Calculated properties

According to r²SCAN+D4, ZnBiO₂I (#107) has an orientationally averaged effective hole mass (harmonic average) of 0.703 mₑ.
At the r2SCAN level, KCdBiCl6 (P312) (remark: doubtful) shows an orientationally averaged effective hole mass (harmonic average) of 5.794 mₑ.
According to r2SCAN, ordered Ga₀.₆In₀.₄As₀.₈Sb₀.₂ (#8) has an orientationally averaged effective hole mass (harmonic average) of 0.056 mₑ.
According to PBEsol, Mg₂AlNbO₆ (#225) (remark: doubtful) has an orientationally averaged effective hole mass (harmonic average) of 1.408 mₑ.
At the vdW-DF3-opt2 level, NaLiZrF₆ (#149) (remark: doubtful) shows an orientationally averaged effective hole mass (harmonic average) of 6.878 mₑ.
At the TM level, AlInTeS5 (P1) shows an orientationally averaged effective hole mass (harmonic average) of 1.357 mₑ.
At the PBEsol level, ordered Mg₀.₅Zn₀.₅Se₀.₇₅Te₀.₂₅ (#8) shows an orientationally averaged effective hole mass (harmonic average) of 0.397 mₑ.
At the r²SCAN+D3(BJ) level, Ga₂AlP₂As (#156) shows an orientationally averaged effective hole mass (harmonic average) of 0.249 mₑ.
According to r²SCAN+D3(BJ), ordered GeS₁.₅Se₀.₅ (#8) has an orientationally averaged effective hole mass (harmonic average) of 1.796 mₑ.
According to r²SCAN+rVV10, PtGeS₂Se (#12) has an orientationally averaged effective hole mass (harmonic average) of 0.874 mₑ, a G_Hill of 15.08 GPa, a Hill-averaged Young's modulus of 38.71 GPa and a VRH Poisson's ratio of 0.284.
At the GLLB-SC level, BeZnSnSiP₄ (#82) shows an orientationally averaged effective hole mass (harmonic average) of 0.271 mₑ.
At the LAK level, Sr₂MgSe₃ (#71) shows an orientationally averaged effective hole mass (harmonic average) of 0.528 mₑ and an optical transition energy (median) of 6.516 eV.
At the PBEsol level, PbZn₃Se₃Te (#156) shows an orientationally averaged effective hole mass (harmonic average) of 0.322 mₑ.
At the r2SCAN level, AsSeF (#11) shows an orientationally averaged effective hole mass (harmonic average) of 0.582 mₑ.
At the PBEsol level, TiRuAl₂ (#216) shows an orientationally averaged effective hole mass (harmonic average) of 0.618 mₑ, a G_Hill of 56.43 GPa, a Hill-averaged Young's modulus of 152.6 GPa, a c11 of 194.2 GPa and a c12 of 161.2 GPa.
According to PBEsol+U, AgZnVS3O (P1) has an orientationally averaged effective hole mass (harmonic average) of 0.870 mₑ and an alloy formation enthalpy from the I-4 parent compounds AgZnVO₄ and AgZnVS₄ of -3.604 meV per atom.
According to r2SCAN, ZnAlAsS (#160) has an orientationally averaged effective hole mass (harmonic average) of 0.305 mₑ.
At the r²SCAN+D3(BJ) level, In2SiGeO7 (P21) (remark: doubtful) shows an orientationally averaged effective hole mass (harmonic average) of 2.561 mₑ.
According to TASK, Rb₃At₂IBr₃Cl₃ (#8) (remark: doubtful) has an orientationally averaged effective hole mass (harmonic average) of 1.430 mₑ.
At the PBEsol level, Ca2LaBiO6 (C2/m) shows an orientationally averaged effective hole mass (harmonic average) of 1.513 mₑ, a G_Hill of 48.08 GPa, a Hill-averaged Young's modulus of 127.3 GPa, a VRH Poisson's ratio of 0.324 and a polycrystalline longitudinal sound velocity of 5.643 km/s.
According to PBEsol, LiCuS (#216) has an orientationally averaged effective hole mass (harmonic average) of 0.440 mₑ, a G_Hill of 45.23 GPa, a Hill-averaged Young's modulus of 113.6 GPa, a c11 of 127.1 GPa and a c12 of 52.62 GPa.
At the rev-vdW-DF2 level, NbS₂H (#160) shows an orientationally averaged effective hole mass (harmonic average) of 1.017 mₑ, a G_Hill of 36.69 GPa, a Hill-averaged Young's modulus of 90.69 GPa, a c11 of 230.1 GPa and a c12 of 70.70 GPa.
At the SCAN level, K4GaI5 (I4) shows an orientationally averaged effective hole mass (harmonic average) of 1.250 mₑ.
According to PBEsol, BiFeB₂O₆ (#148) (remark: not the ground state) has an orientationally averaged effective hole mass (harmonic average) of 1.165 mₑ, a G_Hill of 61.75 GPa, a Hill-averaged Young's modulus of 163.2 GPa, a c11 of 298.1 GPa, a c12 of 125.8 GPa and a c13 of 108.3 GPa.
According to mBEEF, ordered Mg₀.₅Cd₀.₅SiS₃ (#146) has an orientationally averaged effective hole mass (harmonic average) of 0.735 mₑ and an alloy formation enthalpy from the R-3 parent compounds MgSiS₃ and CdSiS₃ of 6.539 meV per atom.
At the MS-B86bl level, Cs₂MgPbS₄ (#121) shows an orientationally averaged effective hole mass (harmonic average) of 1.066 mₑ.
At the LDA level, ordered Mg₀.₅Zn₀.₅Se (#156) shows an orientationally averaged effective hole mass (harmonic average) of 0.335 mₑ and an E − E(P-4m2) of 4.39 meV per atom.
At the HISS level, ordered Ga₀.₅In₀.₅As₀.₇₅Sb₀.₂₅ (#42) shows an orientationally averaged effective hole mass (harmonic average) of 0.112 mₑ.
At the r2SCAN level, ordered Ba₂ZnAs₁.₅P₀.₅ (#8) (remark: doubtful) shows an orientationally averaged effective hole mass (harmonic average) of 0.482 mₑ.
According to PBEsol+D3(BJ), Na2Li2SnO4 (C2/m) (remark: doubtful) has an orientationally averaged effective hole mass (harmonic average) of 1.560 mₑ.
At the PBEsol+D3(BJ) level, ordered Rb₀.₅Na₀.₅MgAs (#99) shows an orientationally averaged effective hole mass (harmonic average) of 0.585 mₑ.
At the r2SCAN level, Ba₃GeO₅ (#215) (remark: doubtful) shows an orientationally averaged effective hole mass (harmonic average) of 1.080 mₑ.